First-principles data

| crystal | symmetry | theory | calculated E_gap [eV] |
|---|---|---|---|
| Sr3SiO5 | P4/ncc | GW (G₀W₀@r2SCAN) | 6.51 |
| K2Sn2Si2O7 | P-3m1 | HSE | 3.26 |